At the r2SCAN+rVV10 level, polar orthorhombic (Pca21) Hf0.5Zr0.5O2 with Si on 6.25% of the cation sites (film orientation (111), biaxial strain -2%, one Hf15Zr15Si2O64 SQS, switching path: uniform, polar ↔ spacer layer swap) (remark: not checked against measurements) shows an energy of the polarization-reversed state with respect to the starting state, for a fixed dopant arrangement of -0.6 meV per formula unit, a spontaneous polarisation along c, taken as half the switched charge of 41.1 μC cm⁻² and an out-of-plane spontaneous polarization of 24.7 μC cm⁻². At the one-shot HSE06 on r2SCAN+rVV10 orbitals and geometries level, a free-standing (101) film of 8 cation layers cut from polar orthorhombic (Pca21) Hf0.5Zr0.5O2 (polar axis c, Hf and Zr in alternate planes, with 2 × (F⁻ added on the positive face and O replaced by F on the negative face) per 37 Å² cell) (remark: not checked against measurements; includes the effect of the field from its faces' net charge; it may have no barrier to the lower form; only metastable) shows an area-normalized excess energy ΔE/2A (average of both faces, relative to the crystal and free HF and H2O at 0 K) of 0.728 J m-2, an E − E_ref (ref.: bulk monoclinic P21/c with isolated HF and H2O at 0 K) of 275.1 meV per cation and a total-energy change from the pristine slab per charge pair introduced at the surfaces, with HF as reactant and H2O as product (negative = exothermic) of -2.470 eV. According to r2SCAN + T-matrix and Boltzmann transport, Ca replacing Si in zinc-blende GeSi (ordered approximant, charge state q = -2, with Ca off-centering, 1 x 10^20 defects per cm³, electron–phonon scattering not included) (remark: this method missed its lab check on dopants that give free carriers; the real, disordered material conducts heat much less well) has a mean rate of pure mass-difference scattering of phonons by defects at 0.5 THz of 0.00026 ns⁻¹, a mean rate of pure mass-difference scattering of phonons by defects at 1 THz of 0.0045 ns⁻¹, a mean rate of pure mass-difference scattering of phonons by defects at 1.5 THz of 0.027 ns⁻¹, a mean rate of pure mass-difference scattering of phonons by defects at 2 THz of 0.12 ns⁻¹, a mean rate of pure mass-difference scattering of phonons by defects at 3 THz of 1.5 ns⁻¹ and a mean rate of pure mass-difference scattering of phonons by defects at 4 THz of 1.2 ns⁻¹. At the HSE06-D3(BJ)//r2SCAN+rVV10 level, the reaction AsH3(g) → AsH2* + H* (dissociative adsorption; AsH2 goes to the Ga atom and H to the N atom) at two bonded surface atoms (bare Ga and bare N) on clean GaN(10-10) (1.32 nm² cell) (remark: r2SCAN+rVV10 missed its lab check on barriers; a higher saddle may lie on the way) shows an activation energy from the adsorbed state of 0.78 eV, a transition-state energy relative to the separated reactants of -0.23 eV and a reverse barrier height E_b,rev of 2.52 eV. According to r2SCAN meta-GGA, a suspended (001)-oriented film, 1.77 nm in thickness, of niobium monoarsenide [I41md, No. 109] (asymmetric slab of 12 atomic layers, ordered O adlayer (8.3 atoms/nm²) on the Nb-terminated top surface) has a vertical distance of oxygen above the slab's uppermost atom of 1.01 angstrom and a shortest O–Nb adsorbate–substrate distance of 2.01 angstrom. At the r2SCAN+rVV10 level, one Al atom on suspended single-layer 1H-MoS2 with one O substituting for S on the upper side (adsorption from the upper side, relaxed) (remark: the spin state depends on the k-mesh) shows a Hirshfeld spin population of Al, N↑ − N↓ of 0.00 μ_B and a total spin moment of the cell of 1 μ_B. According to HSE06 on r2SCAN geometries, an O atom (bonded to 3 Ga and 1 Zn; 3.23 Å from the defect) at interstitial H (charge -1; as H on metal; nearest metals Zn at 1.7 Å, Ga at 1.7 Å, Zn at 3.1 Å, Ga at 3.2 Å and Zn at 3.2 Å) in amorphous gallium-zinc oxide (5:1 Ga:Zn) (remark: such values missed their lab check; a learned potential made the glass; usually not the lowest form at this charge; includes a lasting rearrangement of the glass) has a ¹⁷O quadrupolar coupling constant C_Q of -2.22 MHz. At the r2SCAN meta-GGA level, an O atom (bonded to 1 In and 3 Zn; 3.51 Å from the defect) at an O vacancy holding one H (charge -1; as H on metal; the missing O was bonded to 4 Zn; nearest metals Zn at 1.8 Å, Zn at 1.9 Å, Zn at 2.4 Å, Zn at 2.6 Å and Zn at 3.2 Å) in amorphous indium-zinc oxide (1:5 In:Zn) (remark: such values missed their lab check; a learned potential made the glass; it may ionize in a larger cell; metals trap two of the electrons, and in HSE06 such forms are almost never as stable as charge +1) shows a ¹⁷O quadrupolar coupling constant C_Q of 3.06 MHz and a quadrupolar asymmetry of 0.84. At the r2SCAN meta-GGA level, H interstitial in an amorphous In-Zn mixed oxide (In:Zn = 1:3 by moles of metal) (charge +1, H bonded to an O whose Zn neighbours lie at 1.96, 2.10, 2.13 Å, next O at 1.93 Å from the H) (remark: a learned potential made the glass; this method's wavenumbers just missed their lab check) shows a harmonic O–H bond-stretching wavenumber of 3395 1/cm, an O–H bond length of 0.981 angstrom and a H Bader charge of 0.59 e. According to DFT-LDA, t-phase ZrO2 (space group P42/nmc) with 6.25 cation% Ti (film constrained in plane to the (001) net of the polar phase, biaxially strained by -2%, own lowest-energy orientation, alloy modeled by one Zr30Ti2O64 SQS) (remark: the same calculation in r2SCAN+rVV10 missed its lab check) has a mean static dielectric constant at fixed strain of 43.4, an out-of-plane static permittivity at constant strain, with the four-fold axis perpendicular to the film of 20.9, a minimum principal value of the static relative permittivity tensor at fixed strain of 20.8, an intermediate principal value of the clamped static dielectric tensor of 50.2 and an ε_max^S (static, largest principal value) of 59.2. At the PBE0-D3(BJ)//ωB97X-D3(BJ) level, the gas-phase ion-pair formation e⁻ + Sn(NEtMe) → Sn⁻ + NEtMe⁺ (rearranged) + e⁻ (remark: not checked against measurements) shows a 0 K thermochemical threshold energy of 6.44 eV. According to CCSD(T)//PBE0-D3(BJ), the gas-phase reaction GaH2(NEt2) → GaH3 + EtN=CHMe (remark: not checked against measurements) has a heat of reaction at 298 K (ΔH, negative if exothermic) of 128.9 kJ/mol. According to r2SCAN + Boltzmann transport with a constant mean free path, Y3Ge4 [Cmcm] (r2SCAN structure, axes a < b < c) (remark: not checked against measurements) has an orbital magnetoresistance with the field perpendicular to the current (three-axis average, field × mean free path = 100 T nm) of 1.5 %, an orbital magnetoresistance with the field perpendicular to the current (three-axis average, field × mean free path = 1000 T nm) of 39 %, a longitudinal orbital magnetoresistance Δρ/ρ at Bℓ = 100 T nm, averaged over three axes of 0.66 % and a longitudinal orbital magnetoresistance Δρ/ρ at Bℓ = 1000 T nm, averaged over three axes of 8.6 %. At the harmonic transition-state theory on RPBE//rev-vdW-DF2 level, the reaction Ir(Cp)* → Ir(cyclo[CCHCHCHCH])* + H* on Al/Ir-terminated IrAl(110) shows a lg(k_fwd/s⁻¹) at 200 °C of -1.2, a lg(k_fwd/s⁻¹) at 300 °C of 1.1, a lg(k_fwd/s⁻¹) at 400 °C of 2.7 and a log10 k_b (s⁻¹ per site, unit coverages) at 300 °C of 4.6. According to HSE06 hybrid DFT, GaN (wurtzite), Gd content 41.7% of cation sites (relaxed lattice parameters and positions (zero stress), one Ga28Gd20N48 SQS, no configurational averaging) (remark: not checked against measurements) has a cell parameter a of 3.478 angstrom and a c of 5.411 angstrom. At the ωB97M-V//PBE0-D3(BJ) level, the gas-phase reaction Si(nPr)Cl3 + HF → Si(nPr)FCl2 + HCl (remark: not checked against measurements; the barrier from the reactants' complex may be much higher) shows a H_TS − ΣH(separated reactants) at 298 K, one step of 112.1 kJ/mol, an apparent Gibbs free energy barrier of the single step at 298 K and 1 bar, relative to infinitely separated reactants of 156 kJ/mol, an apparent Gibbs free energy barrier of the single step at 500 K and 1 bar, relative to infinitely separated reactants of 186 kJ/mol and an apparent Gibbs free energy barrier of the single step at 700 K and 1 bar, relative to infinitely separated reactants of 216 kJ/mol. At the r2SCAN meta-GGA level, the O monovacancy at an I₁-type intrinsic stacking fault on the (0001) plane of zinc monoxide [P63mc, No. 186] (q = 0) shows a relaxation volume at a bulk-like site far from the fault plane of -9.8 Å³. At the RPBE on r2SCAN geometries level, one impact of a neutral 8 eV He atom on clean W(100) surface (incident along the normal, on a line that passes 0.70 Å from W at the top and 1.57 Å from W 1.5 Å below the top, slab at 0 K, at the moment of the greatest force on the projectile) (remark: not checked against measurements; one trajectory, not a mean) shows a potential energy U, with U = 0 for the slab at rest and the projectile infinitely far away of 6.33 eV. At the PBEsol (partly with r2SCAN force constants) + T-matrix and Boltzmann transport level, Si on P's site in zinc-blende InP [F-43m] (charge -1, no free-carrier scattering, 1e20 defects/cm³) (remark: the same calculation in r2SCAN missed its lab check on dopants that give free carriers; the defect's scattering is probably a little low; the change in the bonds probably reaches beyond the atoms calculated) shows a suppression of the phonon thermal conductivity at 300 K of 25 % and an added lattice thermal resistivity Δ(1/κ_L) at 300 K of 6.5 m K/kW. According to r2SCAN meta-GGA, an O atom (bonded to 4 In; 3.17 Å from the defect) at interstitial H (charge +1; as a hydroxyl; nearest metals In at 2.6 Å, In at 2.7 Å, Zn at 2.9 Å, In at 3.2 Å and In at 3.3 Å) in amorphous In-Ga-Zn oxide (In:Ga:Zn = 4:2:3) (remark: not checked against measurements; a learned potential made the glass; without the cell's charged background, about 0.2 eV higher per unit of positive charge; with the core hole its sign may differ) has an O 1s BE shift (initial state only) vs. mean O BE of the defect-free film of 0.52 eV and an initial-state O 1s core-level binding energy shift relative to the same atom in the defect-free structure of 0.08 eV. According to HSE06-D3(BJ)//r2SCAN+rVV10, the ligand transfer Cl* + HI → I* + HCl, which hands I to a top Ni atom (originally bonded to 5 Cl) on NiCl2 (10-14) (1.44 nm^2 surface supercell) (remark: r2SCAN+rVV10 missed its lab check on barriers; the saddle may be that of another motion) has an activation energy from the adsorbed state of 1.03 eV, a transition-state energy relative to the separated reactants of 0.60 eV and a barrier for the reverse step, starting from the adsorbed products of 1.07 eV. According to RPBE on r2SCAN+rVV10 geometries, one Ti atom on free-standing single-layer h-BN with a tetravacancy (one N and its three neighbours) having 6 H-terminated rim atoms, one H each (remark: the same calculation in r2SCAN+rVV10 missed its lab check) has a binding energy at the most stable site, relative to the free atom (positive = bound) of 0.46 eV, an energy at the penetration transition state, referenced to the free atom of 0.60 eV, an energy at the global minimum site vs. adatom on the pristine sheet of -0.09 eV and a relative energy of the pass-through transition state (zero: adatom on pristine sheet) of 0.97 eV. At the r2SCAN meta-GGA level, an O atom (bonded to 1 In, 1 Ga and 1 Zn; 3.40 Å from the defect) at an O vacancy holding one H (charge -1; as H on metal; the missing O was bonded to 2 In and 1 Zn; nearest metals In at 1.6 Å, In at 1.8 Å, Zn at 2.2 Å, Zn at 2.6 Å and In at 3.4 Å) in low-density amorphous InGaZnO4 (5.24 g/cm³) (remark: such values missed their lab check; a learned potential made the glass; metals trap two of the electrons, and in HSE06 such forms are almost never as stable as charge +1) shows a ¹⁷O quadrupolar coupling constant C_Q of -4.34 MHz and a quadrupolar asymmetry of 0.76. According to r2SCAN ΔSCF on r2SCAN+rVV10 geometries, a Si atom (in C6H18N3Si; bonded to 3 N, and to O of the surface) of reacted SiH(NMe2)3 (split into C6H18N3Si (on O) and H (on Ru)) on Ru(0001)-(2×2) with 0.25 ML of O in hcp sites (0.99 nm⁻² coverage) (remark: not checked against measurements; other products may be lower) has a core-level Si 2p3/2 binding-energy shift (relative to Si bonded to H and 3 N in gaseous SiH(NMe2)3, after adding the adsorbate-free surface's work function) of 0.77 eV, an initial-state part of the Si 2p3/2 shift (relative to Si bonded to H and 3 N in gaseous SiH(NMe2)3, after adding the adsorbate-free surface's work function) of 2.54 eV and a final-state (screening) part of the Si 2p3/2 shift (relative to Si bonded to H and 3 N in gaseous SiH(NMe2)3, after adding the adsorbate-free surface's work function) of -1.77 eV. At the optB88-vdW//rev-vdW-DF2 level, *CH3C(O)CHCHCHCH + *O → *CH3C(O)CHCCHCH + *OH on Ir(111) (remark: not checked against measurements) shows an energy of reaction with all species adsorbed separately of 0.02 eV. At the rev-vdW-DF2 level, Hf(NH2)/HfN(100) with mixed Hf/N termination shows a net Bader charge of the adsorbate of 0.03 e, a ΔΦ upon adsorption (1 adsorbate per 1.03 nm²) of -0.04 eV and a wavenumber of the stiffest harmonic adsorbate mode of 3374 1/cm. According to HSE06 hybrid DFT, a vacant O site in zircon-type ZrSiO4 (charge -1, spin 1/2, about Cs symmetry, nucleus: Zr with 7 O at 2.11 to 2.29 Å, 3.56 Å from the atom with the most spin) (remark: hardly checked against measurements for such a metal; the orbital term is left out, and may be large; the isotropic part lacks core polarization) has a ⁹¹Zr anisotropic hyperfine coupling constant b (A∥ = a + 2b) of 0.65 MHz. According to PBEsol on r2SCAN geometries, the model's only Ti atom bonded to five N in the electrode in a stack of ZrO2 (amorphous) contacted on both sides by TiN(001) (remark: atoms' shifts narrowly missed their lab check; one small model of the interface; the stack has a lower, rebuilt form) has a Ti 2p initial-state BE shift from the mean line within the electrode of -0.21 eV. According to HSE06 hybrid DFT, vanadium replacing Si in α-quartz silicon(IV) oxide (charge -1, spin 1, about C2 symmetry, nucleus: O with 2 Si at 1.60 to 1.63 Å, 3.56 Å from the atom with the most spin, mean of 4 alike) has a principal component of A(¹⁷O) with the smallest absolute value of -0.08 MHz, a ¹⁷O A-tensor eigenvalue of intermediate magnitude of -0.13 MHz, an oxygen-17 hyperfine interaction tensor eigenvalue farthest from zero of -0.79 MHz and an A_iso^core(¹⁷O) of 0.01 MHz. At the optB88-vdW//PBE0-D3(BJ) level, the gas-phase reaction Ti(CH3CH(CH3)O)4 → TiH(CH3CH(CH3)O)3 + CH3C(CH3)O (remark: the same calculation in ωB97M-V missed its lab check on main-group barriers; the saddle lies below the separated products) shows a ΔH‡(298 K), single step of 179.6 kJ/mol. According to DFT-LDA, Al0.75Sc0.25N (wurtzite), Ga content 16.7% of cation sites ((0001) film with ε_xx = ε_yy = +3% in the film plane, one Al28Sc12Ga8N48 SQS supercell, all dipoles reversed together via the layered hexagonal structure) has a spontaneous polarisation along c, taken as half the switched charge of 99.2 μC cm⁻². According to r2SCAN meta-GGA, La_Si in the Mo(110)/a-SiO2/Mo(110) stack with 1.8 excess O per nm² (site in the amorphous SiO2 film with 4 O bonds, 3.9 Å from the electrode's outermost plane at interface 1, 8.9×10¹³ cm⁻²) (remark: one site in one model; the defect moves or rebonds away from this site; includes a wider rearrangement of the stack; only its sign was checked against measurements) has a shift of the metal/oxide barrier for electrons (positive toward higher effective work function) of 0.52 eV.